Compound	Space group	Case	Theory	Remark	Result
Sc<sub>4</sub>AuAg<sub>2</sub>Cd intermetallic	R-3m	uniaxial strain ∥ [0001]: +2%	r²SCAN	-	lattice parameter a 4.832 angstrom; cell length c 24.24 angstrom; ρ 7.165 g/cm³; average nearest-neighbor distance 2.912 angstrom; distance from cadmium to the closest atom in its first coordination shell 3.013 angstrom; maximum first-shell Cd–neighbour separation r<sub>max</sub> 3.343 angstrom
Hf<sub>2</sub>Sn intermetallic	I4/mmm	+1.5% (001) biaxial strain	r²SCAN	doubtful: the average over energy may be far from the value at the Fermi level itself, and can even change the other way	density of states within about 0.2 eV of the Fermi energy 0.458 states/eV per atom
SrAg<sub>2</sub>Al<sub>2</sub> intermetallic	P4/nmm	-	r²SCAN	-	ΔE<sub>f</sub> -0.26 eV/atom
Mg<sub>6</sub>Pb<sub>2</sub>SSe<sub>4</sub>Te<sub>3</sub>	Fmm2	-	r²SCAN	-	CBM effective mass 0.39 m_e
lanthanum rhodium iron phosphide (La<sub>2</sub>Rh<sub>4</sub>FeP<sub>3</sub>)	P-4m2	-	r²SCAN	-	magnetization M 0.29 μB per atom
IrCo<sub>2</sub>CuAl<sub>4</sub> intermetallic	R-3m	-	GGA-PBEsol	-	volume 12.3 Å³ per atom
TaMnNi<sub>2</sub> intermetallic	P4/mmm	-	GGA-PBEsol	-	volume 12.1 Å³ per atom
Al<sub>2</sub>Ga<sub>2</sub>Se<sub>3</sub>Te<sub>3</sub>	P2/m	-	r²SCAN+D3(BJ)	-	ρ 5.441 g/cm³; average nearest-neighbor distance 2.576 angstrom; lattice parameter a 6.658 angstrom; cell length b 3.804 angstrom; cell length c 9.803 angstrom; lattice parameter β (conventional cell) 91.63 degrees
calcium gold silicide (CaAu<sub>5</sub>Si<sub>2</sub>)	Immm	-	r²SCAN+SOC	-	density of states within about 0.2 eV of the Fermi energy 0.300 states/eV per atom
MnFe3PtNi3	P-4m2	-	GGA-PBEsol	-	lattice parameter a 3.554 angstrom; cell length c 7.224 angstrom; ρ 10.80 g/cm³; average nearest-neighbor distance 2.485 angstrom
CLaRe<sub>2</sub>Si<sub>2</sub>Y	Cm	-	GGA-PBEsol	-	density of states within about 0.2 eV of the Fermi energy 0.545 states/eV per atom
C<sub>18</sub>H<sub>10</sub>Cl<sub>2</sub>O<sub>2</sub>S<sub>2</sub>	P-1	-3.6% [100] uniaxial strain, lateral dimensions fixed	r²SCAN+D3(BJ)	-	average nearest-neighbor distance 1.266 angstrom; distance from hydrogen to the closest atom in its first coordination shell 1.080 angstrom; maximum first-shell H–neighbour separation r<sub>max</sub> 1.091 angstrom
titanium ruthenium nickel silicide (TiRuNi<sub>2</sub>Si<sub>5</sub>)	P3m1	-	LDA	-	density of states within about 0.2 eV of the Fermi energy 0.307 states/eV per atom
ordered MgSe<sub>0.8</sub>Te<sub>0.2</sub>	I4/m	-	GGA-PBEsol	-	m<sub>h</sub>* (harmonic average over directions) 0.342 m_e
ZrNi2As2	I4/mmm	-	PET-OMat-S (machine-learned potential)	-	bulk modulus B 141 GPa
hafnium titanium nickel silicide (HfTiNi<sub>2</sub>Si<sub>2</sub>)	R3m	-0.5% (0001) biaxial strain	TM	-	CBM effective mass 0.74 m_e
Sc6RuSe2	P-62m	-	LDA	-	density of states within about 0.2 eV of the Fermi energy 1.029 states/eV per atom
Sn2SO5	P-421c	-	MS-B86bl	doubtful: it includes the strain energy of another functional's geometry	ΔE<sub>f</sub> -1.23 eV/atom
Fe<sub>5</sub>Ga<sub>2</sub>Al intermetallic	I4/mmm	nonmagnetic calculation	rMS-RPBEl	-	density of states within about 0.2 eV of the Fermi energy 1.372 states/eV per atom; E − E<sub>FM</sub> (reference started ferromagnetic) 320.0 meV per Fe atom
SiGe7	P-4m2	-1.5% uniaxial strain along [001]	r²SCAN	-	volume 22.3 Å³ per atom
CuMg<sub>3</sub>RhY<sub>3</sub>Zn	P-6	-	r²SCAN	-	volume 21.6 Å³ per atom
MgLa2NiIn	P4/mmm	+4.5% shear strain between [110] and [001]	r²SCAN+SOC	-	density of states within about 0.2 eV of the Fermi energy 0.777 states/eV per atom; E<sub>strain</sub> 4.029 meV per atom; shear stress component 1.007 GPa
niobium palladium nickel silicide (NbPdNi<sub>2</sub>Si<sub>4</sub>)	Pm	in the unit cell of HfPdNi<sub>2</sub>Si<sub>4</sub>	r²SCAN	-	density of states within about 0.2 eV of the Fermi energy 0.361 states/eV per atom
MnCo<sub>7</sub> intermetallic	Fm-3m	-	LDA	-	density of states within about 0.2 eV of the Fermi energy 1.671 states/eV per atom; spin polarization near E<sub>F</sub> -5.19 %; largest local spin magnetic moment μ<sub>spin</sub> 1.565 μ_B
AsBiRh<sub>2</sub>S<sub>2</sub>	P2<sub>1</sub>	-	DD-RSH-CAM	-	calculated E<sub>g</sub>^dir 1.456 eV
Ir<sub>2</sub>NiOsTa<sub>2</sub>Zn<sub>2</sub>	P-4m2	-	PET-OMat-S (machine-learned potential)	doubtful: it relaxed to a cell whose proportions differ from the given one's by over 8%	bulk modulus B 228 GPa
BiSbSe<sub>3</sub>	Cc	-	LDA	-	volume 26.5 Å³ per atom
Zr2W2N3	C2/m	+1.6% uniaxial strain along [100]	HSE06	-	calculated VBM–CBM gap 0.00 eV
AsMnS<sub>4</sub>	C2/m	↑↑ spin arrangement	LDA	-	volume 17.7 Å³ per atom
Ni<sub>2</sub>CoIn<sub>2</sub> intermetallic	P3m1	-	PET-OMat-S (machine-learned potential)	without LO-TO splitting	highest Γ-point phonon frequency 252 cm⁻¹
MnIr<sub>2</sub>Al<sub>4</sub> intermetallic	R-3m	-	vdW-DF-cx	-	calculated VBM–CBM gap 0.00 eV
Pt2Cu3Al5	P4/mmm	+1.2% uniaxial strain along [110]	r²SCAN	-	mean transverse strain ε<sub>trans</sub> -0.410 %